DFT-PBE gives the neutral V_{C} defect (site 1 of 3) in 6H-silicon carbide (48 atoms/cell) a mean outward shift of the defect site's first shell of neighbours of 0.045 Å and a largest shift of a host atom of 0.069 Å.
DFT-r2SCAN gives the B_{C} defect (site 2 of 3) in rhombohedral Ti8C5 (R-3m, #166) (1-in-10 replacement) a substitution energy of 1.32 eV.
DFT-PBEsol predicts that monoclinic nickel trialuminide (NiAl3) (P2_1/m, #11) has a shortest distance between two atoms of 2.488 Å.
DFT-r2SCAN predicts that the (0001) surface of ScCd3 (P63/mmc) (4.8 Å film) has a density of states within about 0.2 eV of the Fermi level of 1.106 states/eV per atom.
DFT-PBEsol predicts that Li substituting for Ag (site 1 of 5) in Ag5CuSn2 (Pm) (1 in 20) has a density of states within about 0.4 eV of the Fermi level of 0.268 states/eV per atom.
DFT-PBE predicts that Pb substituting for In in wurtzite InP (P63mc) (1 in 18) (remark: doubtful) has a substitution energy of 1.28 eV.
DFT-PBEsol predicts that a monoclinic Ti3CuAl2(001) slab (P2/m, #10) (thickness t = 20.4 Å) has a work function of 4.22 eV.
DFT-r2SCAN gives Nb substituting for Hf in AgHf2Sb3 (P-4m2) (1 in 8) (remark: doubtful: it includes the strain energy of another functional's geometry) a substitution energy of 0.81 eV.
DFT-PBEsol predicts that the Li_{Ga} defect in hexagonal YGa2 (P6/mmm, #191) (1-in-16 replacement) has a density of states within about 0.4 eV of the Fermi level of 0.427 states/eV per atom.
DFT-r2SCAN predicts that rhombohedral ZnFe7 (R-3m, #166) (closely spaced dopants) has a shortest distance between the two Zn atoms of 2.491 Å.
DFT-PBE predicts that a trigonal BaCd2SbBi(11-20) slab (P3m1, #156) (thickness t = 4.9 Å) has an electron affinity of 2.97 eV.
r²SCAN+rVV10 predicts that the (001) surface plane of stishovite (silica) (P4_2/mnm, #136) (thickness t = 9.4 Å) has an electron affinity of 3.75 eV. As measured, SiO2 (amorphous) has an electron affinity of 0.9 eV (298 K).